compound  space group  method  real part of the dielectric constant at a wavelength of 633 nm  imaginary part of the dielectric function at 633 nm
Pd3Cu2Sn  Cmmm  r2SCAN meta-GGA  -7.4  15